Crystal  Symmetry  System  Method  Remark  Result
ordered Hg0.5Cd0.5Se  I-42d  (102)-oriented surface, HgCdSe2-terminated, with HgCdSe2 beneath  r²SCAN+rVV10  -  surface energy per unit area 0.38 J/m^2
BaZn2O3  Immm  N_O defect, site 4j at 0.5 0 0.21  r²SCAN with HSE06 band edges  further charges may be stable  PL FWHM (300 K, electron capture, initial charge 0) 0.53 eV
hexagonal La2O3  P-3m1  N on O's site next to a vacancy of La  HSE  N_O–v_La(+4) may not be converged; N_O(+4) may not be converged; the host may rearrange around v_La(0)  binding energy Eb (N_O^{4+} + Va_La^{0} → (N_O-Va_La)^{4+}, energy cost of separating the pair) 5.02 eV
Hf3SiO8  P-43m  (110)-oriented surface, terminated by 2 O, with 2 Hf beneath, from the bulk band edges  HSE  -  electron affinity (EA) 1.82 eV
Sc3GeS2  Immm  (001)-oriented surface, ScS-terminated, with ScGe beneath  r²SCAN  -  outward shift δz of outer S atoms with respect to mid-slab 0.04 Å; outward shift δz of outer Sc atoms with respect to mid-slab -0.19 Å
Heusler Pd2TiIn  -  (111)-oriented surface, Ti-terminated, with Pd beneath  r²SCAN  -  work function φ 3.50 eV
Y3Ni4B4C3  I4/mmm  -  r²SCAN  -  heat of formation -0.59 eV atom⁻¹
Cu3VTe3Se  R3m  (11-20)-oriented surface, terminated by a half layer of Cu2Te2, with CuVTeSe beneath, from the bulk band edges  HSE  -  ionization energy 4.65 eV